Computed values

Compound & Symmetry & Method & Result \\
\hline
ScPt6Ga & P4/mmm & r2SCAN & formation energy -0.80 eV per atom \\
SrSbS2I & P21/m & r²SCAN+rVV10 & electrons per atom (filled shells, Sb 5s) 1.8; band centre from the valence band top (filled shells, Sb 5s) -7.99 eV; electrons per atom (filled shells, Sb 5p) 2.4; electrons per atom (filled shells, S 3p) 4.9; band centre from the valence band top (filled shells, S 3p) -2.05 eV; electrons per atom (filled shells, I 5p) 5.7 \\